DFT results

MnCo (Pm-3m, cubic) by DFT (r2SCAN) -> total magnetic moment per atom 2.02 μB per atom
CdZn2SSe2 (Cm), +3% uniaxial strain along [100] by DFT (r2SCAN) -> V/N 23.7 A^3/atom
Al5Sb3As2 (Cm, monoclinic), (001) biaxial strain, ε = +0.75% by hybrid DFT (HSE06) -> computed E_g 1.70 eV
zinc-blende beryllium telluride, (111) biaxial strain, ε = +0.5% by PET-OMAD-S+D3(BJ) (machine-learned potential) -> V/N 21.5 A^3/atom
CaTlSCl (R3m, rhombohedral) by optPBE-vdW -> lowest ω_opt(Γ) (< 0 if imaginary) 57.71 1/cm
LaSi2Al2 (I4/mmm, tetragonal) by DFT (PBEsol) -> product of resistivity and electron mean free path along the c direction 6.698 10⁻¹⁶ Ω m²
Al4SbP3 (P2_1, monoclinic) by r²SCAN+D3(BJ)-ATM -> formation enthalpy -0.39 eV atom⁻¹
Cs2PuBr6 (P-3m1, trigonal) by PET-OMat-S (machine-learned potential) -> formation enthalpy -1.80 eV atom⁻¹; vs expt.: Cs2PuBr6 (Fm-3m): formation enthalpy -1697.4 kJ/mol (single crystal, 298.15 K)